DFT results

Pb₂SiC₂ in R3m
functional: revPBE
remark: doubtful: it includes the strain energy of another functional's geometry
formation enthalpy: 1.35 eV atom⁻¹

TaMoC2 in R-3m
functional: PBE
remark: doubtful: it includes the strain energy of another functional's geometry
formation enthalpy: -0.27 eV atom⁻¹